DFT results

| crystal | system | functional | remark | estimated outward kinetic energy Ek retained by SiF2O after ejection by a recoil of 17.77 eV [eV] |
|---|---|---|---|---|
| α-quartz SiO2(0001) with 9.7 geminal silanols per nm², then modified (OH replaced by F: 6.3 per nm²) | recoil ejection of SiF2 from the surface, kick along the outward normal to the group SiF2 as a whole, which has 2 Si-O bonds to the surface and whose Si lies 1.28 Å below the highest atom, 1.44 nm² cell at 0 K | r²SCAN molecular dynamics | not checked against measurements; may be off, as the trajectory didn't conserve energy well | 0.16 |